Simulation summary

DFT-HSE06 gives Pr2Os3 (space group Immm) (remark: 4f levels left out) a calculated band gap of 0.00 eV.

a learned potential, on a structure that the potential relaxed and DFT didn't gives tetragonal SrIr2Ge (space group I4/mcm) a mean atomic volume of the structure optimised with a machine-learned potential and not with DFT of 23.89 Å³/atom, a MLFF formation energy E_form of the MLFF-optimised structure without DFT re-optimisation of -0.040 eV/atom and a MLIP energy above competing phases (MLIP-relaxed structure, no DFT relaxation) of 462 meV per atom.

r²SCAN+rVV10 gives hexagonal CsZr5N6 (space group P63/mmc) a bulk modulus K of 180 GPa.

r²SCAN+rVV10 gives orthorhombic CaB2O4(001) (space group Pbcn) an ionization potential of 6.47 eV.

HSE06+D3 predicts that Cd3(OH)2Br2Cl2 (space group R-3m) has an atomic volume of 18.8 Å³/atom.

DFT-r2SCAN predicts that orthorhombic PaF5 (space group Cmc21) has a formation enthalpy of -3.98 eV/atom.

DFT-r2SCAN gives alpha-AlF3 a shear modulus of elasticity of 71 GPa and a Young's modulus of 142 GPa.

harmonic phonons (r²SCAN, with PBEsol+U's Born charges) predicts that cubic Ac2FeAlO6 (space group Fm-3m) has a min. optical phonon freq. at Γ (DFT-r2SCAN, neg. if imag.) of -50 1/cm, a highest zone-centre mode frequency from r²SCAN, neglecting LO–TO splitting of 735 1/cm, a r2SCAN minimum phonon frequency ω_min over cell-doubling modes (< 0 if imaginary) of 71 1/cm, a frequency of the most unstable phonon mode from r2SCAN (negative, or 0 if all modes are stable) of -50 1/cm and a maximum phonon energy ħω_max (r²SCAN) of 735 1/cm.